Simulation summary

Formula	Space group	System	Method	Result
Mn2IrCu	Pmmm	-2.4% uniaxial strain along [100]	PBE	cell parameter a 2.659 angstrom; unit-cell edge length b 3.715 angstrom; cell parameter along the c axis 5.237 angstrom; theoretical density 11.74 g/cc; mean nearest-neighbour distance 2.596 angstrom; shortest Mn–neighbor distance in the first coordination shell 2.574 angstrom
Sc2InN3	Immm, No. 71	+2.25% shear strain between [100] and [010]	PBEsol	strain-induced change in total energy 2.752 meV atom⁻¹; shearing stress (τ) 3.352 GPa
ScNi6AsP3	P-6m2	+2.4% uniaxial strain along [0001]	r²SCAN	density of states N(E) averaged over approximately E_F ± 0.4 eV 0.517 states/eV per atom
Zr2Zn	I4/mmm, No. 139	-	LDA	density of states N(E) averaged over approximately E_F ± 0.2 eV 1.097 states/eV per atom; average Fermi velocity 3.342 10⁵ m/s
ordered Hf0.5Zr0.5S2	P-3m1, No. 164	-	GW (G₀W₀@PBE)	theoretical band-gap energy 1.54 eV
PbCd2Te3	P3m1, No. 156	-	PBE+D3	theoretical minimum direct band gap 1.183 eV
ordered ScGa0.5Al0.5O3	R3, No. 146	+3% biaxial strain in the (0001) plane, other dimensions held	MS2	theoretical band-gap energy 4.63 eV
KLaCd2O4	P4/mmm, No. 123	+0.5% uniaxial strain along [100]	PBE+D3	theoretical band-gap energy 0.00 eV